Computed values

compound	symmetry	system	theory	remark	result
ordered Cs$_{0.5}$K$_{0.5}$NaTe	P4mm, No. 99	+1.2% isotropic strain within the (110) plane	DFT-HSE06	-	atomic volume 39 Å³ per atom
Y2NiGe	Amm2	-	DFT-HSE06	-	formation energy from the elements -0.8 eV atom⁻¹
MgV2Br6	C2/m	-	r²SCAN+D3(BJ)	not the ground state	atomic volume 26 Å³ per atom
K$_{2}$CoF$_{2}$Br$_{2}$	C2/m, No. 12	-	HISS	-	largest local spin magnetic moment μ$_{spin}$ 2.648 μ_B
ordered CuIn$_{0.5}$Al$_{0.5}$Te$_{2}$	I$\bar{4}$, No. 82	-	DFT-r2SCAN	-	calculated E$_{gap}$ 1.0 eV
Ti$_{2}$VGeSi$_{5}$	C2, No. 5	-	DFT-PBEsol	-	resistivity ρ at 300 K 14 micro-ohm cm
ordered ZnSe$_{0.8}$Te$_{0.2}$	R3m, No. 160	-	B1WC	-	calculated E$_{gap}$ 1.3 eV
PbGeSi$_{6}$	R3m, No. 160	-	PET-MAD-S 1.6 (machine-learned potential)	-	bulk elastic modulus 73 GPa